- rock-salt dysprosium arsenide: r²SCAN+D3 formation enthalpy -1.84 eV atom⁻¹; vs experimental value: formation enthalpy = -78.1 kcal/mol (NaCl structure)
- Eu3S4 [I-43d]: BEEF-vdW formation enthalpy -1.92 eV atom⁻¹
- rock-salt strontium telluride: SCAN formation enthalpy -1.93 eV atom⁻¹
- delafossite copper indium oxide [R3̄m, No. 166]: DFT (PBEsol) formation enthalpy -1.16 eV atom⁻¹
- rock-salt KCl [Fm-3m]: r²SCAN+D4 formation enthalpy -2.27 eV atom⁻¹; vs experimental value: formation enthalpy = -105 kcal/mol (293 K)
- rock-salt NbC [Fm-3m]: PET-OMat (a learned potential that was trained on PBE), at its own relaxed structure and not DFT's formation enthalpy -0.47 eV atom⁻¹; vs experimental value: formation enthalpy = -139.8 kJ/mol, or -0.7245 eV/atom (fcc, 298 K)
- Na₅Al₃F₁₄ (sodium aluminum fluoride) [P4/mnc, No. 128]: revPBE+D3 formation enthalpy -3.20 eV atom⁻¹; vs experimental value: formation enthalpy = -7581.4 kJ/mol (chiolite, single crystal, 298.15 K, solid-electrolyte emf)
- orthorhombic LaInO3 [Pnma]: r2SCAN meta-GGA formation enthalpy -2.81 eV atom⁻¹